With r²SCAN, we obtain for an As-for-Si substitution paired with an O interstitial in quartz (SiO₂) (space group P3₂21) (C1 geometry, q = -1) a bond length O-Si (at the defect, 72-site cell, one k-point) of 1.678 Å and a net spin moment of 0 μB.
With detailed balance with unit sticking on optB88-vdW//rev-vdW-DF2, we obtain for AlH3 adsorbed on Rh(111) (remark: the same calculation in rev-vdW-DF2 missed its lab check on binding energies) a log10 of the desorption rate constant in s⁻¹ (200 °C) of -21.5, a log10 of the desorption rate constant in s⁻¹ (300 °C) of -15.0 and a log10 of the desorption rate constant in s⁻¹ (400 °C) of -10.5.
Calculations on a freestanding 1.82-nm-thick (100)-oriented thin film of Ta (space group Im3̄m) (11 atomic layers thick, [001] transport direction, T = 300 K) with RPBE on rescaled r2SCAN geometries (remark: not checked against measurements) yield a ballistic conductance per width of 28.4 G₀/nm, a ballistic conductance per cross-sectional area of 1.20 ×10¹⁵ S/m², a ratio to the bulk's ballistic conductance per area of 0.687 and a ratio to the bulk's conductivity (at the same constant relaxation time) of 0.565.
With HSE06, we obtain for P on O's site in InGaZnO4 (space group P2/m) (with its cations ordered, on the O site with 2 Ga + 2 Zn neighbours at a mean 2.03 Å, net spin 0 μB at charge +1 and 1 μB at charge 0, in a metastable form at charge +1) (remark: one charge is never the lowest (negative U); one vibration describes it poorly; such barriers missed their lab check, and real ones can be far lower) a classical capture barrier from the configuration-coordinate curves (electron capture at charge +1) of 0.47 eV.